First-principles data

Within r²SCAN, tetragonal BeCdPb2As4 (I-42m) is found to have a DOS within ~0.4 eV of EF of 0.145 states/eV per atom.
Within OFR2, a neutral vacant Au site in tetragonal MgAuSb (I-4m2) (-2% biaxial strain in the (001) plane, 24-atom supercell) is found to have a DOS within ~0.4 eV of EF of 0.142 states/eV per atom.
Within r²SCAN, a substitutional La impurity at the Sr site in orthorhombic Sr2Pd4GeAs3 (C222) (1 out of 6) is found to have a DOS within ~0.4 eV of EF of 0.487 states/eV per atom.
Within r²SCAN, a neutral vacant Sr site in tetragonal SrHfIr2Al (I-4m2) (supercell of 25 atoms) is found to have a DOS within ~0.4 eV of EF of 0.472 states/eV per atom.